Task: estimate the HSE06 result for tetragonal LiYO2.
Answer: calculated band gap 5.83 eV

Task: estimate the r2SCAN result for Sc5MoS9 (space group R3).
Answer: ΔHf -1.91 eV/atom

Q: What does PBE give for RbRhO2 (space group P63/mmc)?
A: The density is 6.59 g/cm^3, the energy relative to competing phases is -57 meV/atom and the crystal binding energy relative to isolated atoms is 4.14 eV/atom.

Task: estimate the r2SCAN+U result for KFe4Nb3O12 (space group P1).
Answer: ΔHf -2.31 eV/atom

Task: estimate the PBE result for MgAl2Se4 (space group R-3m).
Answer: mean atomic volume 26.6 Å³/atom

Task: estimate the r2SCAN+rVV10 result for Ge4AsPS4 (space group C2/m).
Answer: magnetic moment per atom 0.00 Bohr magnetons per atom

Task: estimate the r2SCAN result for PbI2 (space group P63/mmc).
Answer: calculated minimum vertical gap between the valence and conduction bands 2.81 eV
Measurements on PbI2 (P-3m1) find a band gap of 2.6 eV (300 K).

Q: What does r2SCAN+U+rVV10 give for RbFeCl4 (rubidium tetrachloroferrate(III)) (space group P21/m) (remark: the magnetic order is undecided)?
A: The largest site-resolved magnetic moment is 3.89 μB, the spontaneous magnetization is 0.00 T and the energy by which FM order is favored over the best competing order is -0.2 meV per magnetic atom.

Q: What does r2SCAN give for Sc4Hf3Os5 (space group P4/mmm)?
A: The ΔHf is -0.60 eV/atom.

Task: estimate the PBE result for Eu2HfZrO6 (space group Fm-3m).
Answer: density 7.75 g/cm^3, energy relative to competing phases 76 meV/atom and crystal binding energy relative to isolated atoms 6.72 eV/atom

Q: What does r2SCAN+rVV10 give for Tl2AgTaS4 (space group C2)?
A: The magnetic moment per atom is 0.00 Bohr magnetons per atom.

Task: estimate the HSE06 result for SrIn2P2 (space group P63/mmc).
Answer: calculated band gap 0.94 eV